Relaxed structures from a DFT study of P on Si's site at the C core of the basal 90° Shockley partial in SiC (P63mc)

They can include metastable forms and reference structures, such as a clean host or a free molecule. Learned potentials proposed many of the starting structures, and made any amorphous part.

The defect in the dipole's cell (C448PSi447, charge -1), relaxed in r2SCAN:
896
Lattice="19.5304 -20.1947 -1.4829 17.7455 20.1947 1.5496 0 0 12.3107" pbc="T T T"
C 6.995 -2.993 -0.061
Si 5.325 -2.257 -0.083
C 19.105 -17.97 -0.029
Si 20.907 -17.349 -0.027
C 20.987 -15.453 -0.006
C 15.691 -15.422 -0.013
Si 17.465 -14.8 -0.006
Si 22.783 -14.834 0.002
C 17.5 -12.906 0.014
C 22.817 -12.925 0.025
Si 15.737 -12.271 0.015
Si 21.044 -12.289 0.022
Si 26.393 -12.322 0.046
C 10.429 -10.414 0.027
C 15.734 -10.391 0.033
C 21.052 -10.392 0.04
Si 13.96 -9.77 0.034
Si 19.272 -9.759 0.04
Si 24.621 -9.752 0.048
C 8.645 -7.954 0.014
C 29.972 -7.825 0.05
Si 10.415 -7.349 0.044
C 31.81 -5.316 0.028
Si 6.926 -4.859 -0.018
Si 28.178 -4.576 0.035
C 33.732 -2.811 -0.004
C 28.169 -2.602 0
Si 31.965 -2.149 -0.021
C 26.4 -10.4 0.051
C 13.936 -7.89 0.053
C 19.249 -7.862 0.057
C 24.615 -7.833 0.062
Si 15.692 -7.251 0.059
Si 21.021 -7.231 0.063
Si 26.398 -7.18 0.064
C 10.402 -5.503 0.07
C 15.64 -5.369 0.081
C 20.967 -5.34 0.083
C 26.382 -5.258 0.078
Si 12.12 -4.793 0.079
Si 17.388 -4.724 0.084
Si 22.736 -4.694 0.091
C 12.056 -2.896 0.111
C 17.28 -2.833 0.103
C 22.622 -2.801 0.12
Si 15.485 -2.211 0.105
Si 20.794 -2.188 0.112
Si 26.226 -2.077 0.129
C 15.305 -0.326 0.114
C 20.584 -0.304 0.13
Si 13.495 0.294 0.11
Si 18.778 0.323 0.115
Si 10.27 -2.389 0.168
Si 24.051 0.368 0.19
C 25.845 -0.221 0.298
C 9.696 -0.577 0.549
C 8.247 -0.603 1.211
P 11.014 0.378 1.169
C 29.621 -0.194 1.303
C 2.925 -0.323 1.424
Si 4.767 0.277 1.391
Si 31.412 0.387 1.426
C 4.947 2.173 1.444
Si 18.248 -17.333 1.511
C 23.663 -15.479 1.537
C 18.33 -15.44 1.53
Si 14.835 -14.774 1.529
Si 20.114 -14.814 1.536
Si 7.762 -7.353 1.547
C 7.769 -5.503 1.536
C 4.425 -2.885 1.466
C 30.997 -2.758 1.53
Si 7.848 -2.421 1.49
Si 2.708 -2.217 1.464
Si 34.667 -2.185 1.529
Si 29.208 -2.051 1.499
C 34.877 -0.291 1.492
Si 36.683 0.332 1.507
C 31.588 2.276 1.499
Si 6.797 2.74 1.458
Si 33.363 2.884 1.514
Si 28.17 3.022 1.524
C 6.831 4.66 1.501
C 28.182 4.869 1.541
Si 29.951 5.454 1.539
C 12.208 9.78 1.547
Si 10.43 10.437 1.541
Si 15.777 10.41 1.549
C 15.798 12.311 1.531
C 21.095 12.279 1.539
Si 17.582 12.932 1.53
Si 22.868 12.883 1.543
Si 12.24 12.975 1.527
C 17.639 14.823 1.511
C 22.899 14.755 1.523
Si 14.096 15.486 1.505
Si 19.431 15.45 1.51
C 19.546 17.346 1.482
Si 17.807 17.995 1.478
C 25.492 -12.954 1.577
C 14.858 -12.891 1.55
C 20.152 -12.914 1.557
Si 13.093 -12.267 1.552
Si 18.384 -12.281 1.557
Si 23.717 -12.302 1.568
C 13.087 -10.401 1.569
C 18.388 -10.392 1.575
C 23.727 -10.393 1.583
Si 11.312 -9.8 1.569
Si 16.612 -9.76 1.576
Si 21.943 -9.757 1.582
Si 27.292 -9.751 1.592
C 11.297 -7.94 1.582
C 16.585 -7.87 1.594
C 21.927 -7.852 1.599
C 27.295 -7.821 1.599
Si 13.044 -7.279 1.593
Si 18.349 -7.24 1.599
Si 23.706 -7.212 1.604
Si 29.078 -7.172 1.588
C 13.003 -5.4 1.617
C 18.292 -5.353 1.619
C 23.665 -5.312 1.624
C 29.091 -5.236 1.575
Si 9.529 -4.909 1.615
Si 14.739 -4.739 1.62
Si 20.051 -4.713 1.626
Si 30.922 -4.66 1.563
Si 25.444 -4.647 1.628
C 14.638 -2.844 1.642
C 19.934 -2.82 1.648
Si 18.124 -2.198 1.645
C 10.571 2.103 1.569
C 15.95 2.209 1.632
C 21.255 2.229 1.638
C 26.435 2.389 1.636
Si 12.359 2.812 1.609
Si 17.71 2.84 1.628
Si 22.992 2.876 1.64
C 12.257 4.696 1.587
C 17.624 4.729 1.603
C 22.927 4.759 1.608
Si 8.637 5.273 1.559
Si 14.038 5.345 1.591
Si 19.386 5.366 1.602
Si 24.668 5.43 1.595
C 8.641 7.214 1.551
C 14 7.249 1.571
C 19.344 7.258 1.581
C 24.646 7.299 1.579
C 29.956 7.322 1.56
Si 12.208 7.866 1.563
Si 17.564 7.882 1.575
Si 22.871 7.893 1.58
Si 28.182 7.924 1.564
C 17.552 9.772 1.557
C 22.856 9.762 1.566
Si 21.088 10.395 1.558
Si 26.397 10.381 1.57
C 9.531 -3.088 1.678
C 25.352 -2.747 1.665
Si 12.846 -2.247 1.66
Si 23.488 -2.158 1.664
C 12.647 -0.348 1.681
C 17.93 -0.313 1.657
C 23.224 -0.28 1.715
Si 16.116 0.315 1.659
Si 21.423 0.338 1.674
Si 26.627 0.544 1.88
Si 7.536 0.152 2.827
Si 28.834 0.549 2.806
C 5.604 -0.375 2.905
C 19.105 -17.97 3.048
Si 20.907 -17.35 3.05
C 6.982 -3.013 3.035
Si 5.319 -2.26 3
C 32.236 -0.262 2.978
Si 2.073 0.315 2.97
Si 34.036 0.35 3.025
C 7.704 2.067 2.987
C 2.244 2.209 2.991
C 29.012 2.395 3.042
Si 4.066 2.814 2.988
Si 30.77 2.945 3.045
Si 5.94 5.318 3.038
C 14.972 14.841 3.048
Si 16.775 15.465 3.046
C 16.889 17.362 3.022
C 20.987 -15.453 3.072
C 15.691 -15.423 3.065
Si 17.465 -14.8 3.072
Si 22.783 -14.834 3.078
C 17.5 -12.906 3.092
C 22.817 -12.925 3.102
Si 15.737 -12.271 3.092
Si 21.044 -12.289 3.1
Si 26.395 -12.325 3.121
C 10.429 -10.414 3.104
C 15.734 -10.391 3.11
C 21.052 -10.392 3.117
C 26.401 -10.402 3.128
Si 13.96 -9.769 3.11
Si 19.272 -9.759 3.117
Si 24.621 -9.753 3.126
C 8.644 -7.955 3.091
C 13.935 -7.889 3.127
C 19.249 -7.862 3.135
C 24.616 -7.834 3.14
C 29.972 -7.825 3.127
Si 10.414 -7.349 3.121
Si 15.69 -7.249 3.134
Si 21.021 -7.231 3.141
Si 26.399 -7.18 3.142
C 10.398 -5.506 3.148
C 31.81 -5.316 3.105
Si 6.921 -4.87 3.066
Si 28.178 -4.576 3.112
C 33.732 -2.811 3.073
C 28.169 -2.602 3.078
Si 31.966 -2.149 3.056
C 34.207 2.24 3.051
Si 9.568 2.602 3.125
C 9.547 4.587 3.096
C 14.945 4.716 3.137
C 20.282 4.737 3.146
C 25.55 4.831 3.135
C 30.815 4.818 3.073
Si 11.326 5.29 3.121
Si 16.717 5.356 3.137
Si 22.036 5.38 3.143
Si 27.304 5.467 3.091
C 11.315 7.219 3.102
C 16.677 7.255 3.116
C 21.999 7.265 3.122
C 27.298 7.327 3.101
Si 9.534 7.86 3.089
Si 14.89 7.877 3.11
Si 20.223 7.882 3.117
Si 25.522 7.912 3.114
C 9.538 9.787 3.08
C 14.884 9.776 3.091
C 20.207 9.765 3.1
C 25.511 9.77 3.11
Si 13.106 10.417 3.084
Si 18.438 10.404 3.093
Si 23.737 10.383 3.102
C 13.125 12.33 3.069
C 18.454 12.298 3.073
C 23.734 12.253 3.087
Si 14.918 12.945 3.066
Si 20.231 12.916 3.074
C 20.282 14.803 3.054
Si 22.064 15.417 3.054
C 15.635 -5.365 3.155
C 20.967 -5.339 3.16
C 26.383 -5.258 3.156
Si 12.107 -4.78 3.158
Si 17.384 -4.721 3.16
Si 22.736 -4.694 3.168
C 12.031 -2.882 3.192
C 17.269 -2.829 3.179
C 22.621 -2.8 3.198
Si 10.241 -2.311 3.249
Si 15.467 -2.208 3.186
Si 20.793 -2.187 3.189
Si 26.226 -2.076 3.207
C 15.247 -0.322 3.201
C 20.582 -0.303 3.208
Si 13.405 0.298 3.249
Si 18.775 0.324 3.194
C 13.252 2.188 3.175
C 18.614 2.217 3.171
C 23.872 2.259 3.186
Si 15.028 2.823 3.166
Si 20.363 2.851 3.172
Si 25.574 2.97 3.172
Si 24.052 0.368 3.268
C 25.845 -0.221 3.375
C 9.68 -0.584 3.67
C 8.2 -0.613 4.328
C 29.622 -0.194 4.38
C 4.421 -2.887 4.55
Si 2.705 -2.218 4.544
C 2.92 -0.324 4.505
Si 4.757 0.276 4.461
Si 31.412 0.387 4.503
C 4.944 2.172 4.521
Si 6.793 2.743 4.529
C 18.002 19.89 4.528
Si 18.248 -17.333 4.588
C 23.662 -15.477 4.614
C 18.33 -15.44 4.608
Si 14.836 -14.774 4.607
Si 20.114 -14.814 4.613
C 14.858 -12.891 4.628
C 20.152 -12.914 4.634
Si 13.093 -12.266 4.629
Si 18.384 -12.281 4.634
Si 23.717 -12.301 4.645
C 13.087 -10.401 4.645
Si 11.311 -9.801 4.646
Si 7.761 -7.357 4.627
C 7.765 -5.511 4.619
Si 30.922 -4.66 4.641
C 30.997 -2.758 4.608
Si 7.843 -2.429 4.58
Si 34.667 -2.185 4.607
Si 29.208 -2.051 4.577
C 34.877 -0.291 4.57
Si 36.683 0.332 4.584
C 31.588 2.276 4.576
Si 33.363 2.883 4.591
Si 28.17 3.021 4.602
C 6.83 4.661 4.574
C 28.183 4.869 4.618
Si 8.641 5.261 4.623
Si 29.952 5.454 4.617
C 8.643 7.207 4.623
C 13.997 7.243 4.649
C 29.956 7.322 4.637
Si 12.207 7.862 4.64
Si 28.182 7.924 4.641
C 12.208 9.778 4.624
C 17.551 9.771 4.634
C 22.855 9.761 4.643
Si 10.43 10.436 4.618
Si 15.777 10.409 4.627
Si 21.088 10.393 4.636
Si 26.396 10.38 4.648
C 15.798 12.311 4.608
C 21.093 12.277 4.617
Si 17.582 12.931 4.608
Si 22.865 12.88 4.621
Si 12.24 12.975 4.605
C 22.894 14.75 4.602
C 17.639 14.823 4.589
Si 19.43 15.45 4.587
Si 14.096 15.486 4.583
C 19.546 17.345 4.559
Si 17.807 17.994 4.556
C 25.492 -12.951 4.653
C 18.387 -10.392 4.652
C 23.726 -10.393 4.66
Si 16.612 -9.759 4.652
Si 21.943 -9.757 4.66
Si 27.292 -9.751 4.669
C 11.297 -7.941 4.659
C 16.584 -7.869 4.67
C 21.927 -7.852 4.676
C 27.295 -7.821 4.677
Si 13.043 -7.28 4.667
Si 18.348 -7.239 4.676
Si 23.706 -7.212 4.682
Si 29.078 -7.172 4.665
C 13.003 -5.404 4.688
C 18.29 -5.352 4.695
C 23.665 -5.312 4.701
C 29.091 -5.236 4.653
Si 9.526 -4.915 4.691
Si 14.737 -4.738 4.697
Si 20.05 -4.713 4.702
Si 25.445 -4.647 4.705
C 14.632 -2.847 4.721
C 19.932 -2.82 4.724
C 25.352 -2.747 4.742
Si 12.836 -2.238 4.737
Si 18.12 -2.198 4.72
Si 23.488 -2.158 4.741
C 17.921 -0.313 4.73
Si 16.102 0.313 4.734
Si 21.425 0.338 4.75
C 10.525 2.092 4.724
C 15.945 2.207 4.71
C 21.256 2.229 4.715
C 26.435 2.389 4.713
Si 12.304 2.773 4.709
Si 17.707 2.838 4.705
Si 22.993 2.876 4.718
C 12.245 4.678 4.669
C 17.622 4.728 4.681
C 22.927 4.759 4.685
Si 14.026 5.334 4.67
Si 19.385 5.365 4.68
Si 24.668 5.43 4.673
C 19.343 7.257 4.659
C 24.646 7.299 4.656
Si 17.562 7.88 4.653
Si 22.871 7.892 4.657
C 9.525 -3.102 4.76
C 12.55 -0.359 4.799
C 23.225 -0.28 4.792
Si 10.651 0.185 4.935
Si 26.627 0.544 4.957
Si 7.457 0.175 5.887
Si 28.834 0.549 5.883
C 5.59 -0.372 5.992
Si 2.071 0.317 6.05
C 19.104 -17.97 6.126
Si 20.906 -17.349 6.128
C 20.987 -15.453 6.149
C 15.691 -15.423 6.142
Si 17.466 -14.8 6.149
Si 6.921 -4.869 6.148
C 6.98 -3.011 6.124
Si 5.315 -2.265 6.082
Si 31.966 -2.149 6.134
C 32.236 -0.262 6.056
Si 34.035 0.35 6.103
C 7.686 2.09 6.067
C 2.243 2.21 6.069
C 34.207 2.241 6.128
C 29.012 2.395 6.119
Si 4.064 2.816 6.064
Si 30.77 2.945 6.123
Si 5.939 5.321 6.113
C 13.125 12.33 6.146
Si 14.918 12.945 6.144
C 14.972 14.841 6.125
C 20.28 14.802 6.132
Si 22.062 15.415 6.134
Si 16.775 15.465 6.123
C 16.889 17.362 6.099
Si 22.783 -14.833 6.156
C 17.5 -12.906 6.17
C 22.817 -12.925 6.179
Si 15.737 -12.271 6.17
Si 21.044 -12.289 6.177
Si 26.391 -12.319 6.199
C 10.429 -10.415 6.182
C 15.734 -10.391 6.187
C 21.052 -10.392 6.194
C 26.399 -10.398 6.205
Si 13.96 -9.77 6.187
Si 19.272 -9.759 6.194
Si 24.62 -9.751 6.203
C 8.645 -7.957 6.17
C 13.935 -7.89 6.203
C 19.248 -7.862 6.212
C 24.615 -7.833 6.218
C 29.972 -7.825 6.204
Si 10.415 -7.351 6.2
Si 15.69 -7.25 6.211
Si 21.02 -7.231 6.218
Si 26.398 -7.18 6.219
C 10.404 -5.507 6.227
C 15.636 -5.367 6.231
C 20.966 -5.339 6.237
C 26.383 -5.257 6.233
C 31.81 -5.316 6.183
Si 12.123 -4.8 6.236
Si 17.384 -4.723 6.237
Si 22.736 -4.694 6.245
Si 28.178 -4.576 6.19
C 33.732 -2.811 6.151
C 28.169 -2.602 6.155
C 18.614 2.216 6.246
Si 9.55 2.68 6.213
Si 15.024 2.82 6.244
Si 20.364 2.851 6.248
Si 25.575 2.97 6.25
C 9.533 4.622 6.189
C 14.943 4.714 6.214
C 20.282 4.737 6.223
C 25.55 4.831 6.212
C 30.815 4.818 6.151
Si 11.324 5.294 6.199
Si 16.715 5.355 6.214
Si 22.036 5.38 6.22
Si 27.304 5.467 6.168
C 11.314 7.221 6.181
C 16.676 7.254 6.194
C 21.999 7.265 6.199
C 27.298 7.326 6.179
Si 9.533 7.859 6.164
Si 14.888 7.874 6.186
Si 20.223 7.882 6.195
Si 25.522 7.912 6.192
C 9.538 9.786 6.156
C 14.883 9.774 6.168
C 20.207 9.764 6.177
C 25.511 9.77 6.188
Si 13.105 10.417 6.161
Si 18.438 10.403 6.17
Si 23.736 10.381 6.18
C 23.733 12.25 6.165
C 18.453 12.297 6.151
Si 20.23 12.915 6.152
C 12.062 -2.915 6.275
C 17.271 -2.831 6.256
C 22.621 -2.8 6.274
Si 10.287 -2.385 6.313
Si 15.468 -2.212 6.261
Si 20.793 -2.187 6.265
Si 26.226 -2.077 6.284
C 15.251 -0.327 6.279
C 20.583 -0.304 6.282
Si 13.41 0.286 6.315
Si 18.777 0.324 6.265
Si 24.052 0.368 6.345
C 13.252 2.179 6.255
C 23.873 2.258 6.263
C 25.846 -0.221 6.453
C 9.866 -0.56 6.663
C 8.283 -0.56 7.328
C 29.621 -0.194 7.458
Si 4.751 0.284 7.547
C 4.419 -2.884 7.629
Si 7.875 -2.396 7.633
Si 2.702 -2.217 7.623
C 2.919 -0.322 7.586
C 34.876 -0.291 7.648
Si 31.412 0.387 7.581
C 4.939 2.178 7.6
Si 6.785 2.757 7.608
C 19.544 17.345 7.639
Si 17.805 17.995 7.634
C 18.001 19.89 7.607
Si 18.248 -17.333 7.667
C 23.661 -15.475 7.693
C 18.331 -15.44 7.685
Si 14.836 -14.774 7.685
Si 20.115 -14.814 7.691
C 14.858 -12.891 7.706
C 20.153 -12.913 7.712
C 25.491 -12.949 7.733
Si 13.093 -12.267 7.707
Si 18.385 -12.281 7.712
Si 23.715 -12.3 7.724
C 13.088 -10.401 7.723
C 18.388 -10.392 7.729
C 23.726 -10.392 7.738
Si 11.312 -9.802 7.724
Si 16.612 -9.76 7.73
Si 21.943 -9.756 7.737
Si 27.291 -9.749 7.748
C 11.299 -7.943 7.738
C 16.584 -7.871 7.747
Si 7.765 -7.353 7.704
Si 13.047 -7.287 7.746
Si 29.078 -7.172 7.743
C 7.774 -5.503 7.696
C 29.091 -5.236 7.731
Si 30.922 -4.66 7.719
C 30.997 -2.758 7.686
Si 34.666 -2.185 7.685
Si 29.208 -2.051 7.655
Si 36.682 0.333 7.663
C 31.588 2.276 7.654
Si 33.363 2.883 7.669
Si 28.17 3.021 7.68
C 6.825 4.672 7.654
C 12.245 4.678 7.747
C 28.183 4.869 7.696
Si 8.631 5.286 7.708
Si 14.026 5.334 7.747
Si 29.952 5.454 7.695
C 8.639 7.221 7.704
C 13.996 7.243 7.727
C 19.344 7.257 7.736
C 24.646 7.299 7.734
C 29.957 7.322 7.715
Si 12.207 7.866 7.717
Si 17.563 7.88 7.73
Si 22.872 7.892 7.735
Si 28.182 7.924 7.719
C 12.208 9.78 7.702
C 17.551 9.771 7.711
C 22.856 9.762 7.722
Si 10.43 10.437 7.695
Si 15.777 10.409 7.704
Si 21.088 10.394 7.714
Si 26.397 10.379 7.726
C 15.797 12.311 7.686
C 21.093 12.277 7.695
Si 17.582 12.931 7.686
Si 22.865 12.88 7.699
Si 12.24 12.975 7.682
C 22.895 14.75 7.682
C 17.638 14.823 7.667
Si 19.429 15.45 7.666
Si 14.096 15.486 7.66
C 21.927 -7.852 7.754
C 27.295 -7.819 7.755
Si 18.348 -7.24 7.753
Si 23.706 -7.212 7.759
C 13.01 -5.414 7.77
C 18.292 -5.353 7.772
C 23.664 -5.312 7.778
Si 9.535 -4.908 7.768
Si 14.743 -4.744 7.776
Si 20.051 -4.713 7.779
Si 25.444 -4.647 7.783
C 9.549 -3.08 7.841
C 14.645 -2.853 7.802
C 19.935 -2.821 7.8
C 25.352 -2.747 7.82
Si 12.855 -2.25 7.82
Si 18.125 -2.199 7.795
Si 23.488 -2.158 7.818
C 17.934 -0.314 7.802
Si 16.121 0.312 7.804
Si 21.425 0.337 7.826
C 10.521 2.093 7.799
C 15.951 2.206 7.782
C 21.257 2.228 7.792
C 26.435 2.389 7.791
Si 12.311 2.771 7.786
Si 17.71 2.839 7.78
Si 22.993 2.876 7.795
C 17.623 4.728 7.757
C 22.927 4.759 7.763
Si 19.386 5.365 7.757
Si 24.668 5.43 7.75
C 12.587 -0.368 7.886
C 23.225 -0.28 7.869
Si 26.627 0.544 8.035
Si 10.71 0.191 8.08
Si 7.5 0.196 8.95
Si 28.834 0.549 8.961
C 5.615 -0.366 9.059
C 32.236 -0.262 9.134
Si 2.069 0.318 9.129
C 7.692 2.103 9.14
C 2.242 2.211 9.147
Si 4.061 2.819 9.145
C 19.104 -17.97 9.204
Si 20.906 -17.348 9.207
C 20.987 -15.452 9.228
C 15.691 -15.422 9.22
Si 17.466 -14.8 9.227
Si 22.782 -14.833 9.236
C 17.5 -12.906 9.247
Si 15.737 -12.272 9.248
C 8.646 -7.956 9.248
Si 6.928 -4.856 9.218
C 6.997 -2.988 9.179
C 33.732 -2.811 9.229
C 28.169 -2.602 9.233
Si 5.324 -2.258 9.152
Si 31.965 -2.149 9.212
Si 34.035 0.35 9.181
C 34.206 2.241 9.206
C 29.012 2.395 9.197
Si 30.77 2.945 9.2
C 30.815 4.818 9.228
Si 5.936 5.325 9.194
Si 27.304 5.467 9.246
Si 9.533 7.866 9.243
C 9.538 9.79 9.235
C 14.884 9.776 9.245
Si 13.106 10.418 9.238
Si 18.438 10.404 9.247
C 13.125 12.33 9.224
C 18.454 12.298 9.228
C 23.736 12.253 9.243
Si 14.918 12.946 9.221
Si 20.23 12.916 9.229
C 14.971 14.842 9.203
C 20.28 14.803 9.21
Si 22.062 15.417 9.212
Si 16.774 15.465 9.201
C 16.888 17.363 9.178
C 22.817 -12.924 9.258
Si 21.044 -12.289 9.255
Si 26.391 -12.318 9.278
C 10.429 -10.415 9.26
C 15.735 -10.392 9.265
C 21.052 -10.392 9.272
C 26.399 -10.398 9.284
Si 13.961 -9.771 9.267
Si 19.272 -9.759 9.272
Si 24.619 -9.751 9.281
C 13.937 -7.892 9.284
C 19.248 -7.862 9.29
C 24.615 -7.832 9.295
C 29.972 -7.824 9.283
Si 10.416 -7.352 9.276
Si 15.692 -7.252 9.29
Si 21.02 -7.231 9.296
Si 26.398 -7.179 9.297
C 10.406 -5.506 9.303
C 15.641 -5.371 9.31
C 20.967 -5.34 9.315
C 26.382 -5.257 9.311
C 31.81 -5.316 9.261
Si 12.129 -4.807 9.314
Si 17.389 -4.725 9.315
Si 22.736 -4.694 9.323
Si 28.178 -4.576 9.268
C 17.281 -2.833 9.334
Si 15.484 -2.214 9.339
Si 20.794 -2.188 9.343
C 15.294 -0.327 9.347
Si 18.782 0.323 9.342
C 13.267 2.177 9.326
C 18.617 2.216 9.322
C 23.872 2.258 9.341
Si 9.555 2.701 9.284
Si 15.033 2.823 9.317
Si 20.365 2.851 9.325
Si 25.574 2.969 9.328
C 9.532 4.638 9.262
C 14.947 4.717 9.291
C 20.283 4.737 9.3
C 25.55 4.831 9.29
Si 11.326 5.302 9.275
Si 16.718 5.357 9.291
Si 22.036 5.381 9.297
C 11.315 7.227 9.258
C 16.677 7.255 9.271
C 21.999 7.265 9.277
C 27.298 7.326 9.256
Si 14.89 7.876 9.263
Si 20.223 7.883 9.273
Si 25.522 7.912 9.269
C 20.207 9.765 9.255
C 25.511 9.77 9.266
Si 23.737 10.383 9.258
C 12.077 -2.927 9.354
C 22.622 -2.801 9.352
Si 10.313 -2.385 9.411
Si 26.226 -2.077 9.362
C 20.586 -0.304 9.359
Si 13.47 0.28 9.377
Si 24.051 0.368 9.423
C 25.845 -0.221 9.53
C 9.918 -0.551 9.78
C 8.318 -0.56 10.385
C 29.621 -0.194 10.536
Si 4.764 0.284 10.623
Si 18.248 -17.333 10.744
C 4.425 -2.882 10.7
Si 7.877 -2.39 10.701
Si 2.707 -2.216 10.698
Si 29.208 -2.051 10.733
C 2.926 -0.321 10.658
C 34.876 -0.291 10.725
Si 36.682 0.333 10.741
Si 31.411 0.387 10.659
C 4.943 2.178 10.676
C 31.588 2.276 10.732
Si 6.788 2.754 10.687
Si 33.363 2.884 10.747
C 6.827 4.671 10.733
C 17.638 14.823 10.744
Si 14.096 15.486 10.738
Si 19.429 15.45 10.744
C 19.543 17.346 10.717
Si 17.804 17.995 10.712
C 18 19.891 10.685
C 23.663 -15.477 10.771
C 18.33 -15.44 10.763
Si 14.836 -14.774 10.762
Si 20.114 -14.814 10.77
C 25.492 -12.952 10.812
C 14.858 -12.891 10.783
C 20.152 -12.913 10.79
Si 13.093 -12.267 10.785
Si 18.385 -12.281 10.79
Si 23.716 -12.301 10.802
C 13.088 -10.401 10.802
C 18.388 -10.392 10.808
C 23.726 -10.393 10.816
Si 11.312 -9.801 10.802
Si 16.612 -9.76 10.808
Si 21.943 -9.757 10.815
Si 27.292 -9.75 10.826
C 11.299 -7.941 10.815
C 16.585 -7.871 10.827
C 21.927 -7.852 10.832
C 27.295 -7.82 10.832
Si 7.764 -7.353 10.78
Si 13.047 -7.285 10.827
Si 18.349 -7.24 10.832
Si 23.706 -7.212 10.837
Si 29.078 -7.171 10.821
C 7.772 -5.502 10.768
C 29.091 -5.236 10.809
Si 9.532 -4.914 10.844
Si 30.922 -4.66 10.796
C 30.997 -2.758 10.764
Si 34.666 -2.184 10.762
C 10.531 2.128 10.847
Si 28.17 3.021 10.757
C 12.253 4.689 10.82
C 17.626 4.73 10.834
C 22.927 4.759 10.841
C 28.182 4.869 10.774
Si 8.63 5.293 10.783
Si 14.033 5.341 10.823
Si 19.387 5.366 10.834
Si 24.668 5.43 10.828
Si 29.952 5.454 10.772
C 8.639 7.224 10.782
C 13.999 7.248 10.805
C 19.345 7.258 10.814
C 24.646 7.299 10.812
C 29.957 7.322 10.793
Si 12.209 7.869 10.795
Si 17.564 7.882 10.807
Si 22.872 7.893 10.813
Si 28.182 7.923 10.797
C 12.208 9.782 10.78
C 17.552 9.773 10.789
C 22.856 9.763 10.799
Si 10.43 10.438 10.774
Si 15.777 10.41 10.782
Si 21.089 10.395 10.791
Si 26.397 10.379 10.804
C 15.797 12.311 10.763
C 21.096 12.28 10.772
Si 17.582 12.932 10.763
Si 22.868 12.884 10.776
Si 12.24 12.975 10.76
C 22.901 14.757 10.758
C 13.011 -5.411 10.852
C 18.293 -5.353 10.851
C 23.664 -5.312 10.857
Si 14.748 -4.746 10.855
Si 20.052 -4.714 10.858
Si 25.444 -4.647 10.861
C 9.542 -3.089 10.909
C 14.658 -2.86 10.879
C 19.937 -2.821 10.879
C 25.352 -2.747 10.898
Si 12.879 -2.246 10.886
Si 18.129 -2.2 10.875
Si 23.487 -2.158 10.896
C 12.673 -0.382 10.911
C 17.944 -0.315 10.881
C 23.224 -0.28 10.948
Si 16.138 0.313 10.88
Si 21.424 0.337 10.905
C 15.959 2.208 10.858
C 21.256 2.228 10.87
C 26.434 2.389 10.869
Si 12.324 2.786 10.851
Si 17.715 2.841 10.857
Si 22.992 2.875 10.873
Si 26.626 0.544 11.113
Si 10.828 0.256 11.197
Si 7.526 0.182 12.036
Si 28.834 0.549 12.039
C 5.618 -0.367 12.132
C 32.236 -0.262 12.212
Si 2.074 0.317 12.205
C 7.703 2.097 12.217
C 2.244 2.21 12.224
Si 4.066 2.816 12.224
Si 34.035 0.35 12.258
C 34.206 2.241 12.284
C 29.011 2.395 12.275
Si 9.552 2.721 12.32
Si 30.77 2.945 12.278
C 9.536 4.643 12.336
C 30.815 4.818 12.306
Si 5.939 5.32 12.274
Si 11.331 5.306 12.349
Si 27.304 5.467 12.324
C 11.316 7.228 12.335
C 16.679 7.258 12.349
C 27.298 7.326 12.334
Si 9.533 7.864 12.323
Si 14.891 7.879 12.341
Si 25.522 7.912 12.347
C 9.538 9.789 12.313
C 14.884 9.777 12.323
C 20.207 9.766 12.333
C 25.511 9.77 12.343
Si 13.106 10.418 12.317
Si 18.439 10.404 12.325
Si 23.737 10.384 12.336
C 13.125 12.33 12.302
C 18.454 12.299 12.306
C 23.736 12.254 12.32
Si 14.918 12.946 12.299
Si 20.231 12.917 12.307
C 14.971 14.842 12.281
C 20.282 14.804 12.287
Si 22.064 15.419 12.288
Si 16.774 15.465 12.279
C 16.888 17.363 12.255
C 13.286 2.19 12.394
C 18.615 2.217 12.403
C 23.872 2.258 12.419
Si 15.047 2.831 12.391
Si 20.364 2.851 12.404
Si 25.574 2.97 12.405
C 14.953 4.723 12.368
C 20.283 4.737 12.379
C 25.55 4.831 12.368
Si 16.722 5.36 12.368
Si 22.036 5.381 12.375
C 21.999 7.265 12.355
Si 20.223 7.883 12.35
C 18.002 19.891 13.761
